Calculated properties

Formula & Space group & Case & Method & Remark & Formation energy with the Fermi level at midgap [eV] \\
\hline
BaGaF5 & P212121 & substitutional silicon impurity at the gallium site (Si_Ga), optimal growth conditions for forming the defect & r2SCAN with HSE06 band edges & further charges may be stable & -0.82 \\
petedunnite (CaZnSi2O6) & C2/c & Li on Ca's site, in the growth that favours it most & r2SCAN with HSE06 band edges & further charges may be stable & -0.08 \\
half-Heusler LaPdBi & - & substitutional oxygen impurity at the bismuth site (O_Bi), optimal growth conditions for forming the defect & r2SCAN+rVV10 with HSE06 band edges & - & 3.54 \\
alpha-As2Te3 & C2/m & F on Te's site, site 4i at 0.28 0 0.34, in the growth that favours it most & r2SCAN+rVV10 with HSE06 band edges & - & 0.88 \\
sphalerite ZnTe & - & substitutional terbium impurity at the zinc site (Tb_Zn), optimal growth conditions for forming the defect & r2SCAN+rVV10 with HSE06 band edges & - & 1.83 \\
Sr2GaNbO6 & I4/m & substitutional silicon impurity at the gallium site (Si_Ga), optimal growth conditions for forming the defect & r2SCAN with HSE06 band edges & further charges may be stable & -0.06 \\
Ag10Si4O13 & P-1 & Sm on Ag's site, site 2i at 0.21 0.17 0.56, in equilibrium with the phases into which the crystal would decompose & r2SCAN with HSE06 band edges & further charges may be stable & 1.29 \\
Mg2GeO4 & Pnma & interstitial Ge, in the growth that favours it most & r2SCAN with HSE06 band edges & - & 3.20 \\